First-principles data

With r2SCAN+U, we obtain for Na2Li2NiTeO6 (C2, No. 5) a Ni-projected spin moment magnitude from a calculation with spin-orbit coupling of 1.69 Bohr magnetons.

With r2SCAN, we obtain for Ca3PuHf2N6 (C2/m, No. 12) a Pu-projected spin moment magnitude from a calculation with spin-orbit coupling of 3.43 Bohr magnetons and a net spin moment μ_S from a spin-orbit calculation of 3.85 μB per formula unit.

Calculations on TlIn2UCl8 (P2/m, No. 10) with r2SCAN+rVV10 yield a U-projected spin moment magnitude from a calculation with spin-orbit coupling of 1.05 Bohr magnetons and a net spin moment μ_S from a spin-orbit calculation of 0.93 μB per formula unit.

With r2SCAN+U, we obtain for PbCuPdF6 (C2, No. 5) a Cu-projected spin moment magnitude from a calculation with spin-orbit coupling of 0.79 Bohr magnetons and a net spin moment μ_S from a spin-orbit calculation of 1.00 μB per formula unit.

With r2SCAN, we obtain for CeOsSi (P4/nmm, No. 129) a Ce-projected spin moment magnitude from a calculation with spin-orbit coupling of 0.78 Bohr magnetons.

Calculations on EuAu3 (Cmcm, No. 63) with r2SCAN yield a Eu-projected spin moment magnitude from a calculation with spin-orbit coupling of 6.70 Bohr magnetons.

Calculations on Sr3HfRuO7 (I4mm, No. 107) with r2SCAN yield a Ru-projected spin moment magnitude from a calculation with spin-orbit coupling of 1.16 Bohr magnetons and a net spin moment μ_S from a spin-orbit calculation of 2.05 μB per formula unit.

Calculations on Bi2MnTiO6 (R3, No. 146) with r2SCAN+U yield a Mn-projected spin moment magnitude from a calculation with spin-orbit coupling of 4.13 Bohr magnetons.

With r2SCAN+U, we obtain for Sn2VF6 (C2/c, No. 15) a V-projected spin moment magnitude from a calculation with spin-orbit coupling of 2.28 Bohr magnetons.

Calculations on Ag2ZnAuF6 (P-1, No. 2) with r2SCAN yield an Au-projected spin moment magnitude from a calculation with spin-orbit coupling of 0.51 Bohr magnetons.

Calculations on Li2PaBr6 (P-31c, No. 163) with r2SCAN+rVV10 yield a Pa-projected spin moment magnitude from a calculation with spin-orbit coupling of 0.90 Bohr magnetons and a net spin moment μ_S from a spin-orbit calculation of 0.93 μB per formula unit.

With r2SCAN+U, we obtain for Mg30MnSnO32 (P4/mmm, No. 123) a Mn-projected spin moment magnitude from a calculation with spin-orbit coupling of 4.01 Bohr magnetons.